Computed values

a 2-atom Pt cluster on monolayer 1T-HfS2, lowest form found, including any reaction with the surface
functional: PBEsol
remark: the same calculation in r2SCAN+rVV10 missed its lab check; it reacts with the surface, and a lower structure may well be missing
per-atom dissociation energy of the supported cluster into isolated adatoms: 0.05 eV
energy per metal atom referenced to the bulk phase of the metal: 1.01 eV